Task: estimate the rev-vdW-DF2 result for the band of the skeletal bend at N bonded to two C and two Mo (mixed with the antisymmetric Mo-N stretch of N bonded to two C and two Mo; the lower in wavenumber of 2 such; one mode per cell) at the reacting site after the step SiMe3(NMe2) → SiMe3* + NMe2* on bare Mo(110) (1.1 nm² cell) (remark: not checked against measurements; the product may have lower forms).
Answer: infrared intensity I⊥ (per cell, field perpendicular to the surface plane) 0.0 km/mol

Q: What does ωB97M-V/SMD//B3LYP-D4 give for OH⁻ attack on a GaCl2(H2O)-OGa(OH)2(H2O) cluster representing Ga2O3 with Ga–O bond rupture in aqueous medium (1 M etchant, +3 explicit H2O, hydrolytic cleavage) (remark: this method missed its lab check; the change with temperature is unreliable; the metal has fewer neighbors than in many solids, so may react far more easily than its film; the metal may hold too few waters; ωB97M-V's barriers on metals are below measured ones; forms with a further bridge, which can be much lower, were left out)?
A: The Gibbs free energy barrier at 80 °C (largest rise from the reactants or any preceding minimum) is 28.5 kJ/mol and the per-bond log10 TST rate (rate in s⁻¹) for 1 M etchant at T = 80 °C is 8.7.

Task: estimate the r2SCAN+rVV10 result for the etch step *Zr + *OH + HF(g) + HF(g) → *Zr-F + HF(g) + H2O(g) (HF turning OH into H2O, with a second HF as the proton's relay) on hydroxylated monoclinic ZrO2(-111) with 2.3 terminal OH, 2.3 bridging OH and 2.3 H2O per nm² (1.33 nm² surface cell) (remark: not checked against measurements; the product is barely a minimum).
Answer: energy of the adsorbed products relative to the separated reactants -1.85 eV and energy change on desorption of both gaseous product molecules 1.34 eV

Task: estimate the HSE06 (partly with r2SCAN force constants) + T-matrix and Boltzmann transport result for Si-site Ga in β-silicon nitride (zero charge, 1 unpaired e⁻, directional avg.) (remark: the same calculation in r2SCAN missed its lab check; leaves out scattering by the defect's spin or reorientation; may not be converged in the phonon mesh; this method makes the pure crystal's conductivity far too high).
Answer: lattice thermal conductivity at 300 K for a defect concentration of 1 × 10¹⁷ cm⁻³ 204 W m⁻¹ K⁻¹, lattice thermal conductivity at 300 K for a defect concentration of 1 × 10¹⁸ cm⁻³ 198 W m⁻¹ K⁻¹, phonon thermal conductivity at 300 K and a defect density of 1 × 10¹⁹ cm⁻³ 160 W m⁻¹ K⁻¹, κ_latt(300 K) at a defect concentration of 1×10²⁰ cm⁻³ 80.5 W m⁻¹ K⁻¹ and lattice thermal conductivity (LTC) with 1 × 10^21 defects/cm^3 at T = 300 K 31.6 W m⁻¹ K⁻¹

Q: What does DFT-PBEsol give for the band of the Si-O stretch of OH bonded to Si and Zr (one mode per cell) at the reacting site before the step Zr-O-H* + HfCl4 → Zr-O-HfCl3* + HCl (earlier: ZrCl4 binds at O-H and loses Cl as HCl, then H2O replaces the grafted group's Cl with OH, releasing HCl (three times)) on α-cristobalite SiO2(101) slab bearing 4.9 single silanols (≡Si-OH) per square nanometer of surface (cell area 1.6 nm²) (remark: not checked against measurements)?
A: The infrared intensity I⊥ (per cell, field perpendicular to the surface plane) is 16 km/mol.

Q: What does DD-PBE0 on HSE06 geometries give for the Ga–F complex (Ga_Al–F_O) in θ-aluminum oxide (charge 0, spin 1/2, on the Al site with 4 O at a mean 1.77 Å and the O site with 3 Al at a mean 1.83 Å, about Cs symmetry, nucleus: Ga with 3 O at 1.87 to 1.89 Å, part of the defect and with the most spin) (remark: this charge is never the stable one)?
A: The ⁶⁹Ga quadrupole coupling constant is 14.7 MHz and the net spin within the atom's Voronoi cell is 0.463 electrons.

Q: What does LAK on r2SCAN geometries give for an O atom (bonded to 2 Ga and 1 Zn; to 2 Ga without the defect; 3.61 Å from the defect) at an O vacancy holding two H (charge +2; as one H on metal and a hydroxyl; the missing O was bonded to 2 Ga and 1 Zn; nearest metals Ga at 1.8 Å, Ga at 1.9 Å, Zn at 3.2 Å, Ga at 3.4 Å and Ga at 3.5 Å) in a-GaZnO (Ga:Zn = 2:1) (remark: such values missed their lab check; a learned potential made the glass)?
A: The C_Q(¹⁷O) is 5.88 MHz.

Task: estimate the HSE06-D3(BJ) on r2SCAN+rVV10 geometries result for a bilayer of α-In2Se3-type Al2Te3 (fourfold side up) on α-In2Se3-type Al2Te3 (fourfold side down) midway between AbBcA BcAaB and AbBcA CaBbC stacking (stacking listed bottom to top, anions in uppercase) (remark: not checked against measurements; sensitive to the layer spacing, which this method didn't relax).
Answer: total energy minus that of the AbBcA BcAaB stacking 42.56 meV per unit cell

Q: What does PBEsol + non-self-consistent spin-orbit coupling on rescaled r2SCAN geometries give for a freestanding 1.32-nm-diameter nanowire oriented along the [100] direction of zirconium disilicide [Cmcm] (periodic Zr10Si20 cell of 30 atoms, current parallel to the wire, at 300 K) (remark: not checked against measurements; partly reconstructed from the ideal cut)?
A: The ballistic quantum conductance at ΔEF = -0.2 eV is 4.85 G₀, the ballistic quantum conductance at ΔEF = -0.1 eV is 3.36 G₀, the ballistic quantum conductance at ΔEF = +0.1 eV is 4.91 G₀ and the ballistic quantum conductance at ΔEF = +0.2 eV is 5.74 G₀.

Task: estimate the rev-vdW-DF2 result for an ordered monolayer of the sulfonic acid C4H10O3S (R-SO3H → RSO3* + H*, R = butyl, H* on a surface anion) on clean h-La2O3(0001) surface (molecular coverage 4.99 nm⁻², 2 per periodic cell) (remark: this kind of calculation missed its lab check; such changes were mostly too negative; includes a rearrangement of the surface).
Answer: coating-induced work function change Δφ from the vacuum level shift under flat-band conditions -0.78 eV

Task: estimate the DFT-HSE06 result for a C dangling bond (backed by three Si) with added Cl near the interface of Al2O3 on 4H-SiC(0001) (1.0 Å into the 4H-SiC from interface 2, the C face, (000-1), of 4H-SiC against Al2O3) (remark: one site in one model; the site was built around H, so may be tight; a lower structure may be missing; includes a wider rearrangement of the stack; involves a charge that breaks a bond of the interface's own; not checked against measurements).
Answer: energy change on passivation with the atomic chemical potential set by Cl2 molecules and the Fermi level at the center of the 4H-SiC bandgap (negative if energy is released) -2.07 eV and HCl-based passivation reaction energy with 1/2 H2 by-product (negative if exothermic), Fermi energy at mid-gap of 4H-SiC -1.09 eV

Task: estimate the PBE0-D3(BJ) on r2SCAN+rVV10 geometries result for the reaction Se-Se + H2S → Se-SH + H-Se of one molecule with one Se-Se bond in GeSe2 (amorphous) (at one 2.34 Å bond picked for a low transition state and for a low product, with the attacked Se bonded to 1 Se and 1 Ge, and the leaving Se to 1 Se and 1 Ge at an angle of 101° to the bond) (remark: the same calculation in r2SCAN+rVV10 missed its lab check on reaction energies; a learned potential made the glass; counted from a lower form of the glass).
Answer: net reaction energy E_rxn (reference: molecule in vacuum and empty glass matrix, negative values favorable) -0.20 eV

Task: estimate the r2SCAN+rVV10 result for polar orthorhombic (Pca21) Hf0.25Zr0.75O2 with Gd on 6.25% of the cation sites and compensating vacancies on 1.56% of the O sites (stress-free, one quasi-random Zr23Hf7Gd2O63 cell, uniform polarization reversal with oxygen crossing the cation planes, through Pbcm) (remark: 4f levels left out).
Answer: VTS per cation 33.41 Å³ and theoretical energy gap (at the transition state) 3.82 eV

Task: estimate the optB88-vdW//rev-vdW-DF2 result for Hf(NH2)Br4* dissociation to Hf(NH)Br4* + H* on the HfN(100) surface exposing both Hf and N (remark: the same calculation in rev-vdW-DF2 missed its lab check).
Answer: activation energy (Ea) relative to the adsorbed reactant state 1.39 eV

Task: estimate the DFT-PBEsol result for the Mn impurity on the (0001) surface of ruthenium metal [P63/mmc] (unreconstructed vicinal (01-19), alternating A/B steps, avg. terrace width 10.5 Å, Mn site: step-attached adatom at close-packed A step (square microfacet), step coverage: 1 Mn/8.1 Å) (remark: converged only to about 0.04 eV).
Answer: work-function shift Δφ with respect to the clean surface -0.07 eV

Q: What does rev-vdW-DF2 give for adsorbed CH2CH2OH on Me-amd-precovered (2.5 nm⁻²) Rh(111) (1.57 nm² cell, Me-amd: N,N'-dimethylacetamidinate)?
A: The q_ads (Bader) is -0.18 e, the adsorption-induced work function change is -0.06 eV and the highest harmonic vibrational frequency of the adsorbate is 3102 cm-1.

Task: estimate the DFT-r2SCAN result for an In atom (bonded to 5 O; to 6 O without the defect; 2.22 Å from the defect) at an O vacancy (charge +2; the missing O was bonded to 2 In and 2 Zn; nearest metals In at 2.1 Å, In at 2.2 Å, Zn at 2.4 Å, Zn at 2.7 Å and Zn at 3.3 Å) in a-InZnO (In:Zn = 1:1) (remark: not checked against measurements; a learned potential made the glass; without the cell's charged background, about 0.2 eV higher per unit of positive charge; with the core hole its sign may differ).
Answer: ΔEB(In 1s, initial state) with respect to the pristine-film In average 0.13 eV and initial-state contribution to the In 1s binding energy shift, referenced to the same atom with no defect present 0.54 eV

Q: What does r2SCAN on HSE06 geometries give for B on C's site next to O on C's site in C [Fd-3m] (charge 0, spin 1/2, about Cs symmetry, nucleus: O with 2 C at 1.48 Å and 1 B at 1.58 Å, part of the defect, 2.1 Å from the atom with the most spin)?
A: The ¹⁷O quadrupolar coupling constant CQ is 11.5 MHz and the net spin within the atom's Voronoi cell is 0.090 electrons.

Task: estimate the r2SCAN with a full core hole result for an O atom (neighbours Ga at 1.91 Å (which has 4 O), In at 2.14 Å (5 O), In at 2.38 Å (6 O), In at 2.39 Å (6 O)) in a-In–Ga–Zn–O with cation ratio In:Ga:Zn = 2:3:1 (defect-free quenched configuration #5, spectral broadening 1 eV, measured ZnO peak used as the energy calibration standard) (remark: such values missed their lab check; a learned potential made the glass).
Answer: O K-edge XANES onset energy at σ = 0.25 Mb 531.84 eV, O K-edge absorption centroid position in the 528–548 eV window 538.31 eV, O K-edge XANES peak energy (peak 1 of 3) 533.3 eV, photon energy of O K-edge absorption peak 2 of 3 539.2 eV and O K-edge XANES peak position (peak 3 of 3) 541.6 eV

Task: estimate the r2SCAN-D4/SMD//B3LYP-D4 result for low-k OSG Si-O scission by OH⁻(aq) with N(CH3)4⁺(aq) (cluster model Si(CH3)(OH)2-OSi(OH)3) (with 3 extra water molecules treated explicitly, 1 mol L⁻¹ preassembled etchant, via an associative pathway) (remark: this method missed its lab check).
Answer: Gibbs free energy of the reactant complex relative to the separated reactants at 25 °C -38.0 kJ/mol, relative Gibbs energy of TS1 (Si-O formation, 25 °C, separated reactants taken as zero) 23.5 kJ/mol, free energy of the adduct intermediate relative to the isolated reactants at 25 °C 11.6 kJ/mol, G_rel(TS2) at 25 °C (Si–O bond rupture, isolated reactants = 0) 36.1 kJ/mol and ΔG of the product complex vs. separated reactants (25 °C) -26.8 kJ/mol

Q: What does RPBE//rev-vdW-DF2 give for adsorbed CCHCC on the silicon-terminated (210) surface of HfSi (indexed with b < c < a) (remark: the same calculation in rev-vdW-DF2 missed its lab check)?
A: The ΔEf [CH4(g)/H2(g) reference] is 7.25 eV.

Q: What does DFT-r2SCAN give for the Si–Ge complex (Si_Y–Ge_Y) in cubic yttria (net charge +2, at the Y lattice position having 6 O atoms 2.25 to 2.33 Å away) (remark: such values missed their lab check, which had only other elements)?
A: The initial-state ΔEB(Y 3d), defective minus perfect crystal, for a single atom 3.1 Å from the defect centre (lower signed value of 2 site types there) is 0.63 eV, the initial-state chemical shift of the yttrium 3d binding energy, referenced to the perfect lattice, for the atom with the higher value of 2 distinct kinds lying 3.1 Å from the centre of the defect is 0.96 eV, the initial-state Y 3d core-level binding energy shift relative to the pristine crystal for an atom 3.3 Å from the defect center is 0.98 eV, the initial-state Y 3d core-level binding energy shift relative to the pristine crystal for an atom 4.7 Å from the defect center is 0.30 eV and the initial-state Y 3d core-level binding energy shift relative to the pristine crystal for an atom 5.4 Å from the defect center is 0.17 eV.

Q: What does DFT-PBEsol give for monoclinic P21/c Hf0.5Zr0.5O2 co-doped with Sc (9.38%) and P (9.38%) on the cation sublattice (stress-free, Hf13Zr13Sc3P3O64 SQS supercell, one configuration) (remark: not checked against measurements)?
A: The minimum pseudocubic lattice parameter is 5.130 Å, the second-longest pseudocubic lattice parameter is 5.190 Å and the longest pseudocubic axis is 5.350 Å.

Task: estimate the PBEsol ΔSCF on r2SCAN+rVV10 geometries result for a C atom (in C8H21N2Sn; bonded to 3 C and Sn) of the adsorbed product of the step O-H* + Sn(tBu)(NMe2)3 → O-Sn(tBu)(NMe2)2* + HNMe2 on hydroxylated wurtzite ZnO(0001) with a bridging OH density of 5.6 × 10¹⁴ cm⁻² (coverage 0.92 × 10¹⁴ cm⁻²) (remark: not checked against measurements; the slab has an unscreened polarization field; the product may have lower forms).
Answer: core-level C 1s binding-energy shift (relative to C bonded to 3 C and Sn in gaseous Sn(tBu)(NMe2)3) -2.11 eV

Q: What does DD-r2SCAN give for the vacancy–Al complex (V_O–Al_Hf) in monoclinic hafnia (O site with 3 Hf ligands, mean bond length 2.08 Å, net spin moment 0 μB when the charge is +1 and 1 μB when it is 0)?
A: The ε(+1/0) − Ev is 4.69 eV and the Ec − ε(+1/0) is 1.89 eV.

Q: What does TASK give for near-interface In_Si in an a-SiO2/a-InGaZnO4 stack (4-coordinated site (all O) in amorphous SiO2, 0.9 Å away from interface 2) (remark: one site in one model; one charge is only metastable; includes a wider rearrangement of the stack; the same calculation in HSE06 missed its lab check)?
A: The 0/-1 trap level above the valence band edge of amorphous InGaZnO4 is -0.10 eV.

Q: What does rev-vdW-DF2 give for the reaction Ir(CH2CHCHCH2)(Cp)* → Ir(CH2CHCCH2)(Cp)* + H* on Ir(211) precovered with 1.6 (Cp) per nm² (surface cell area 1.82 nm²)?
A: The length of the breaking C-H bond in the transition state is 1.19 Å, the abs(ν_imag) at the TS, rigid slab is 57 cm-1, the Bader charge on the adsorbate in the transition state (net) is -0.02 e and the ZPE(TS) − ZPE(reactant state) is -0.09 eV.

Q: What does DFT-HSE06 give for the O–Mn complex (O_N–Mn_Ga) in gallium(III) nitride (charge 0, spin 5/2, about Cs symmetry, nucleus: Ga with 4 N at 1.91 to 1.96 Å, 3.16 Å from the atom with the most spin, mean of 2 alike) (remark: the isotropic part lacks core polarization)?
A: The principal value of A(⁶⁹Ga) closest to zero is 6.41 MHz, the middle principal value of A(⁶⁹Ga) by magnitude is 7.07 MHz and the gallium-69 hyperfine parameter along the principal axis of strongest coupling is 8.61 MHz.

Task: estimate the DFT-r2SCAN result for Li migration by the vacancy mechanism in CaF2 [Fm-3m] (path: the lowest for long-range travel, on Ca's site, paired with a vacancy of Ca, charge -3) (remark: the pair may not be bound; not checked against measurements).
Answer: lowest principal value of the elastic dipole difference, saddle point minus orientation-averaged ground state (positive = expansive) -3.7 eV, second-largest eigenvalue of the migration dipole tensor P_sad − ⟨Pgs⟩, ground state averaged over its orientations, positive sign for dilation 3.9 eV and maximum eigenvalue of the elastic dipole difference P_saddle − ⟨Pgs⟩, with ⟨ ⟩ the average over orientations (positive = expansive) 12.5 eV

Q: What does DFT-r2SCAN give for C-site Cl in 4H-silicon carbide [P63mc] (4H structure, net charge 0, Cs-symmetric geometry)?
A: The average Cl–Si bond length over 2 bonds to the defect Cl is 2.223 Å and the total spin magnetic moment is 1 Bohr magnetons.

Q: What does r2SCAN+rVV10 give for a Si atom (in SiH3; bonded to 3 H, and to 3 Ti of the surface) of the adsorbed product of the step SiH4 → SiH3* + H* on bare Ti(0001) (coverage 0.84 per nm²) (remark: the product may have lower forms)?
A: The Si-H bond length (min) is 1.49 Å, the longest Si–H bond length is 1.61 Å, the min. Si-Ti bond length (to surface) is 2.54 Å, the longest Si–Ti bond length to the surface is 2.60 Å and the vertical position with respect to the top non-H surface atom prior to adsorption is 2.0 Å.

Q: What does CCSD(T)//ωB97X-D3(BJ) give for the gas-phase dissociative ionization e⁻ + SiI(NMe2)2 → Si(NMe2)2⁺ + I + 2 e⁻ (remark: not checked against measurements)?
A: The thermodynamic threshold energy at 0 K is 8.92 eV.